DFT results

CsRbHfCl2I4 (Cm, no. 8); r²SCAN; mean interatomic distance between rubidium and its 11 nearest neighbouring atoms: 3.968 Å; mean interatomic distance between cesium and its 11 nearest neighbouring atoms: 3.973 Å